First-principles data

formula  symmetry  case  functional  remark  result
NiSi2  Fm-3m  Co on Si's site, rich limits set by the pure elements or spontaneous vacancies, ignoring other compounds  RPBE on r2SCAN geometries  not checked against measurements  solution energy of Co under Ni-rich conditions, relative to bulk Co -0.46 eV; solution energy of Co under Si-rich conditions, relative to bulk Co 0.01 eV
c-boron nitride  -  C–Mg complex (CN–MgB), charge -1, C3v symmetry, atom: the defect's C, with 3 B and 1 Mg as neighbours  HSE06 at r2SCAN's lattice  -  ω_E (stiffest axis, all other atoms clamped) 1004 cm⁻¹
Ca,Ta-codoped polar orthorhombic HfO2 (Pca2₁) with 3.12% Ca and 6.25% Ta on the cation sites  -  fully relaxed, single Hf29Ta2CaO64 SQS  DFT (r2SCAN)  -  ε_r^S (static, mean) 22.3; clamped static relative permittivity along a (long axis) 19.8; static dielectric constant along b at fixed strain 24.6; ε_cc(0) at fixed strain, c being the polar axis 22.4
rutile titanium(IV) oxide  -  Mg–vacancy complex (MgTi–VO), net charge 0 e  DFT (r2SCAN)  -  ⟨q_Bader⟩ over 2 O atoms at 3.6 Å from the defect centre -1.19 e; atoms-in-molecules (AIM) charge of one titanium atom 3.7 Å from the defect's center 2.34 e; atoms-in-molecules (AIM) charge of one oxygen atom 3.8 Å from the defect's center -1.17 e; atoms-in-molecules (AIM) charge of one oxygen atom 4.3 Å from the defect's center -1.12 e; atoms-in-molecules (AIM) charge of one oxygen atom 4.8 Å from the defect's center -1.14 e